r2SCAN+rVV10 gives the reaction Si-H* + RuCp2 → Si-Ru(C5H5)* + CpH (RuCp2 = bis(cyclopentadienyl)ruthenium) on Si(100) (2×1) reconstructed surface with every dimer atom capped by one H (supercell area of 1.18 nm²) a length of the new Ru-Si bond in the product of 2.41 Å.